According to r2SCAN, Mn4Ni4BiSb3 (P-43m) (remark: doubtful) has a degree of spin polarisation around E$_{F}$ of 53.30 %. According to PBEsol, orthorhombic Y$_{2}$Mn$_{2}$CoCuGe$_{4}$ (C222, No. 21) (remark: doubtful) has a degree of spin polarisation around E$_{F}$ of -14.72 %. At the vdW-DF-C09 level, L12 Pt$_{3}$Ni (Pm-3m, No. 221) (sheared by +2.25% between the [110] and [001] axes) (remark: doubtful) shows a degree of spin polarisation around E$_{F}$ of -43.85 % and an E(ε) − E(0) of 2.284 meV per atom. At the LDA level, ZrCrAu8 (P4/m) (remark: doubtful) shows a degree of spin polarisation around E$_{F}$ of 43.52 %. According to PBEsol, orthorhombic intermetallic EuCa$_{2}$Zn$_{2}$ (Cmmm, No. 65) has a degree of spin polarisation around E$_{F}$ of 13.52 % and a maximum local spin moment of 6.966 μB. At the PBEsol level, tetragonal Zr$_{3}$V$_{3}$C$_{5}$N (P4/mmm, No. 123) (remark: doubtful) shows a degree of spin polarisation around E$_{F}$ of 5.66 %. At the PBEsol level, orthorhombic intermetallic ScRhCoCd (Imm2, No. 44) (remark: doubtful) shows a degree of spin polarisation around E$_{F}$ of -28.39 %. At the PBEsol level, tetragonal IrWO$_{4}$ (iridium tungsten oxide) (I4$_{1}$md, No. 109) shows a degree of spin polarisation around E$_{F}$ of 31.19 %, a Voigt–Reuss–Hill shear modulus of 80.51 GPa, a Hill Young's modulus E$_{H}$ of 220.1 GPa, a stiffness matrix element C11 of 492.5 GPa, a stiffness matrix element C12 of 41.73 GPa and a stiffness matrix element C13 of 255.2 GPa.